DFT results

YAl3N4 (space group No. 8), Cu-on-Y substitution, alloy with an ordered atomic arrangement; HSE06; nearest-neighbor Cu-N distance (charge state -1): 1.93 Å; Cu off-site displacement, q = -1: 0.09 Å; nearest-neighbor Cu-N distance (charge state -2): 2.07 Å; Cu off-site displacement, q = -2: 0.12 Å